DFT results

The reaction N-H* + HfCp(NMe2)3 → N-Hf(C5H5)(NMe2)2* + HNMe2 (HfCp(NMe2)3 = (cyclopentadienyl)tris(dimethylamido)hafnium) at a full inhibitor layer of hexafluoroacetylacetone (enol) (bound by Hhfac + NH2* → C5HO2F6* + NH3; 1.7 per nm²), less one molecule per cell, on a-Si3N4 with 4.3 NH2/nm² and 4.3 NH/nm² (cell footprint 1.16 nm²) was studied in r2SCAN+rVV10 (remark: one patch of a glass that a learned potential made; the slab has a lower form), where its reacting H-N distance at the transition state (shorter of two) equals 1.30 Å, its reacting H-N distance at the transition state (longer of two) equals 1.32 Å, its reacting Hf-N distance at the transition state (shorter of two) equals 2.23 Å and its reacting Hf-N distance at the transition state (longer of two) equals 2.59 Å. The reaction O-H* + Hf(NMe2)4 → O-Hf(NMe2)3* + HNMe2 (Hf(NMe2)4 = tetrakis(dimethylamido)hafnium) at a full inhibitor layer of trimethoxy(propyl)silane (bound by Si(nPr)(OMe)3 + H* → SiC5H13O2* + CH4O; 2.5 per nm²) on OH-terminated amorphous HfO2 (6.7 OH nm⁻²) (cell footprint 1.19 nm²) was studied in r2SCAN+rVV10 (remark: an unconfirmed saddle; one patch of a glass that a learned potential made), where its reacting H-N distance at the transition state equals 1.40 Å, its reacting Hf-O distance at the transition state equals 2.33 Å, its reacting O-H distance at the transition state equals 1.14 Å and its reacting Hf-N distance at the transition state equals 2.35 Å. The reaction [C6H5N]H* + Hf(NMe2)4 → [C6H5N]Hf(NMe2)3* + HNMe2 (Hf(NMe2)4 = tetrakis(dimethylamido)hafnium) at a full inhibitor layer of aniline (bound by aniline + OH* → C6H6N* + H2O; 3.8 per nm²), less one molecule per cell, on disordered RuO2 layer on Ru(0001), with 3.8 OH per nm² (a model of ruthenium's native oxide) (cell footprint 1.57 nm²) was studied in r2SCAN+rVV10 (remark: its electronic state is in doubt; one patch of a glass that a learned potential made), where its reacting H-N distance at the transition state (shorter of two) equals 1.31 Å, its reacting H-N distance at the transition state (longer of two) equals 1.33 Å, its reacting Hf-N distance at the transition state (shorter of two) equals 2.23 Å and its reacting Hf-N distance at the transition state (longer of two) equals 2.31 Å. Within r2SCAN+rVV10, the reaction O-H* + Mo(NtBu)2(NMe2)2 → O-Mo(NtBu)2(NMe2)* + HNMe2 (Mo(NtBu)2(NMe2)2 = bis(tert-butylimido)bis(dimethylamido)molybdenum) at a full inhibitor layer of bis(dimethylamino)dimethylsilane (bound by SiMe2(NMe2)2 + H* → SiC4H12N* + C2H7N; 1.8 per nm²) on OH-terminated amorphous Al2O3 (7.2 OH nm⁻²) (cell footprint 1.11 nm²) (remark: an unconfirmed saddle; one patch of a glass that a learned potential made; the slab has a lower form) is found to have a reacting H-N distance at the transition state of 1.31 Å, a reacting Mo-O distance at the transition state of 2.36 Å, a reacting O-H distance at the transition state of 1.17 Å and a reacting Mo-N distance at the transition state of 2.19 Å. The reaction O-H* + Hf(NMe2)4 → O-Hf(NMe2)3* + HNMe2 (Hf(NMe2)4 = tetrakis(dimethylamido)hafnium) at a full inhibitor layer of benzotriazole (bound by benzotriazole + OH* → C6H4N3* + H2O; 2.1 per nm²) on OH-terminated amorphous SiO2 (4.1 OH nm⁻²) (cell footprint 1.45 nm²) was studied in r2SCAN+rVV10 (remark: one patch of a glass that a learned potential made; the slab has a lower form), where its reacting H-N distance at the transition state equals 2.50 Å, its reacting Hf-O distance at the transition state equals 2.44 Å, its reacting O-H distance at the transition state (shortest of 3) equals 0.97 Å, its reacting O-H distance at the transition state (longest of 3) equals 1.62 Å and its reacting Hf-N distance at the transition state equals 2.11 Å. Within r2SCAN+rVV10, the reaction [C4H8O]H* + Hf(NMe2)4 → [C4H8O]Hf(NMe2)3* + HNMe2 (Hf(NMe2)4 = tetrakis(dimethylamido)hafnium) at a full inhibitor layer of butanal (bound by butanal + H* → C4H9O*; 3.0 per nm²), less one molecule per cell, on hydroxylated m-ZrO2(-111) surface (4.5 bridging OH/nm²) (cell footprint 1.33 nm²) (remark: an unconfirmed saddle) is found to have a reacting H-N distance at the transition state of 1.43 Å, a reacting Hf-O distance at the transition state of 2.49 Å, a reacting O-H distance at the transition state of 1.14 Å and a reacting Hf-N distance at the transition state of 2.16 Å. Within r2SCAN+rVV10, the reaction RuCp2 → C10H9Ru* + H* (by C-H scission, with the H going to the surface's N; RuCp2 = bis(cyclopentadienyl)ruthenium) at a full inhibitor layer of bis(dimethylamino)dimethylsilane (bound by SiMe2(NMe2)2 → SiC4H12N* + C2H6N*; 1.1 per nm²), less one molecule per cell, on clean TiN(100) (cell footprint 1.78 nm²) is found to have a reacting H-N distance at the transition state of 1.28 Å, a reacting C-H distance at the transition state of 1.49 Å and a reacting C-Ti distance at the transition state of 2.32 Å. The reaction [C5H6O2]H* + Hf(NEtMe)4 → [C5H6O2]Hf(NEtMe)3* + HNEtMe (Hf(NEtMe)4 = tetrakis(ethylmethylamido)hafnium) at a full inhibitor layer of acetylacetone (enol) (bound by Hacac → C5H7O2* + ½ H2; 2.5 per nm²) on clean Ru(0001) surface (cell footprint 1.57 nm²) was studied in r2SCAN+rVV10, where its reacting H-N distance at the transition state equals 1.08 Å, its reacting Hf-O distance at the transition state equals 3.33 Å, its reacting O-H distance at the transition state equals 1.52 Å and its reacting Hf-N distance at the transition state equals 2.27 Å. The reaction O-H* + Hf(NMe2)4 → O-Hf(NMe2)3* + HNMe2 (Hf(NMe2)4 = tetrakis(dimethylamido)hafnium) at a full inhibitor layer of 3-hexyne (bound by hexyne + H* → C6H11*; 2.8 per nm²) on Cu2O(100) with 5.6 bridging OH/nm² (model of native copper oxide) (cell footprint 1.43 nm²) was studied in r2SCAN+rVV10, where its reacting H-N distance at the transition state equals 1.07 Å, its reacting Hf-O distance at the transition state equals 2.74 Å, its reacting O-H distance at the transition state equals 1.58 Å and its reacting Hf-N distance at the transition state equals 2.28 Å.